Calculated properties

Al3In2As2Sb3 [Cm]
functional: GGA-PBEsol
ΔHf: -0.17 eV per atom

monoclinic GeBiSbTe4 [Cm, no. 8]
functional: PET-MAD-S 1.6 (machine-learned potential)
remark: doubtful: it includes the strain energy of another functional's geometry
ΔHf: -0.15 eV per atom

cubic LaYMn2Al6 [Fm-3m, no. 225]
functional: PET-OMat-S (machine-learned potential)
ΔHf: -0.30 eV per atom

monoclinic La2AlSi [P21/m, no. 11]
functional: DFT-LDA
remark: doubtful: it includes the strain energy of another functional's geometry
ΔHf: -0.56 eV per atom

tetragonal MgHf2Ir3 [P4/mmm, no. 123]
functional: DFT-LDA
remark: doubtful: it includes the strain energy of another functional's geometry
ΔHf: -0.82 eV per atom

orthorhombic TaMnNiRh5 [Pmmm, no. 47]
functional: MACE-MPA-0 (machine-learned potential)
ΔHf: -0.34 eV per atom

trigonal Ce2N2Se [P-3m1, no. 164]
functional: PET-OMat-S+D3(BJ) (machine-learned potential)
ΔHf: -1.76 eV per atom

tetragonal WCoGe2Si2 [P4/mmm, no. 123]
functional: r²SCAN
ΔHf: 0.07 eV per atom